Crystal  Space group  Case  Functional  Remark  Substitution energy [eV]
Pt$_3$RuY$_4$  P4/mmm, tetragonal  Hf substitutional on Y (14-fold site), 1/16 substitution  PET-MAD-S 1.6 (machine-learned potential)  -  -0.40
ordered Ge$_{0.0625}$Si$_{0.9375}$  R3, rhombohedral  Al substitutional on Si (site 5 of 7), 1/30 substitution  DFT (PBEsol)  -  0.35
Cd5Zn5S8Te2  P1  Tl substituting for Cd (site 5 of 5), 1 in 10  MACE-MPA-0 (machine-learned potential)  -  1.39
Ga$_4$In$_2$As$_3$Sb$_3$  P31m, trigonal  Pb substitutional on In, 1/6 substitution  GAM  doubtful: it includes the strain energy of another functional's geometry  0.78
zinc orthovanadate (Zn$_3$V$_2$O$_8$)  Cmce, orthorhombic  Te substitutional on vanadium, 1/4 substitution  mBEEF  doubtful: it includes the strain energy of another functional's geometry  6.10
Sn$_4$TaTi  I4/mcm, tetragonal  Zr substitutional on Ta, 1/4 substitution  rev-vdW-DF2  doubtful: it includes the strain energy of another functional's geometry  -0.65
copper(I) tetracyanoborate (CuBC$_4$N$_4$)  P$\bar{4}$3m, cubic  Al substitutional on N, 1/16 substitution  vdW-DF-C09  doubtful: it includes the strain energy of another functional's geometry  4.71
MgCu2SiTe4  I-42m  germanium incorporated on the silicon sublattice (Ge_Si), sublattice concentration 1/4  BLYP  doubtful: it includes the strain energy of another functional's geometry  -0.06
Ag3Zn2Al6  R-3m  Mg substituting for Zn, 1 in 8  r2SCAN meta-GGA  -  -0.07
Ga$_5$InAg  P4/mmm, tetragonal  Mg substitutional on Ag, 1/8 substitution  optB88-vdW  doubtful: it includes the strain energy of another functional's geometry  -0.38
Ga$_4$CdSb$_4$Se  Cm, monoclinic  Te substitutional on Sb (site 2 of 4), 1/12 substitution  GAM  doubtful  0.09
HfW4O12  I4/mmm  Nb substituting for W, 1 in 16  PET-OMAD-S (machine-learned potential)  -  -2.13
zinc-blende ZnS  F$\bar{4}$3m, cubic  W substitutional on Zn, 1/16 substitution  r2SCAN meta-GGA  -  4.75
ZrCo$_2$Si$_2$  I4/mmm, tetragonal  In substitutional on Si, 1/10 substitution  optB88-vdW  doubtful: it includes the strain energy of another functional's geometry  2.83
magnesium orthosilicate (Mg$_2$SiO$_4$)  P$\bar{3}$m1, trigonal  Pd substitutional on Si, 1/6 substitution  r2SCAN meta-GGA  -  9.77
rock-salt PbTe  Fm-3m  Zn substituting for Pb, 1 in 16  r2SCAN+rVV10  -  0.71
Ga$_2$AgNb  P4/mmm, tetragonal  Al substitutional on Ga, 1/16 substitution  SevenNet-l3i5 (machine-learned potential)  -  -0.18
CdCaBaAs$_2$  Cmc2$_1$, orthorhombic  La substitutional on Ba, 1/6 substitution  HSE06 hybrid DFT  doubtful  0.59
Cu2HfP2  P-3m1  Ta substituting for Hf, 1 in 6  r2SCAN+D3(BJ)  -  2.13
AuMgBa$_2$  R3m, rhombohedral  Zn substitutional on Mg, 1/7 substitution  HSE06 hybrid DFT  -  -0.23
Ga$_4$GeSb$_2$Se  I$\bar{4}$2m, tetragonal  Bi substitutional on Sb, 1/10 substitution  HSE06 hybrid DFT  doubtful: it includes the strain energy of another functional's geometry  0.53
ordered Mg$_{0.5}$Zn$_{0.5}$O  Pmma, orthorhombic  Ga substitutional on Zn (site 1 of 2), 1/8 substitution  optB86b-vdW  doubtful: it includes the strain energy of another functional's geometry  1.23
ZnKAs  P$\bar{6}$m2, hexagonal  P substitutional on As, 1/12 substitution  r2SCAN meta-GGA  -  0.06
AlCu$_4$CoRu$_2$  R3m, rhombohedral  Mn substitutional on Ru (next to 3 Al, 1 Co, 7 Cu and 3 Ru), 1/8 substitution  DFT (PBEsol)  -  -0.10
ThNa$_2$F$_6$  P321, trigonal  S substitutional on F (3-fold site), 1/18 substitution  r2SCAN+D3(BJ)-ATM  -  5.59
RhTi$_2$  I4/mmm, tetragonal  Mn substitutional on Ti, 1/18 substitution  DFT (PBEsol)  -  1.10
Al3C  R-3m  Ge substituting for Al (12-fold site), 1 in 21  AM05  doubtful: it includes the strain energy of another functional's geometry  -0.18
stannite copper zinc germanium selenide  I$\bar{4}$2m, tetragonal  Ga substitutional on Zn, 1/4 substitution  HSE06 hybrid DFT  doubtful: it includes the strain energy of another functional's geometry  1.03
Bi$_4$MgO$_8$  P1, triclinic  Se substitutional on Bi (site 3 of 4), 1/8 substitution  r2SCAN+D3(BJ)-ATM  -  0.83
ordered Mg$_{0.4}$Cd$_{0.6}$S$_{0.6}$Te$_{0.4}$  Cm, monoclinic  As substitutional on S (site 2 of 3), 1/9 substitution  DFT (PBEsol)  -  1.89
Ag$_3$PdLa$_4$  P4/mmm, tetragonal  Li substitutional on Ag (14-fold site), 1/12 substitution  r2SCAN meta-GGA  -  0.58
Co$_3$VSi$_5$  I$\bar{4}$m2, tetragonal  Ni substitutional on Co (next to 8 Si), 1/12 substitution  r2SCAN+rVV10  -  -0.34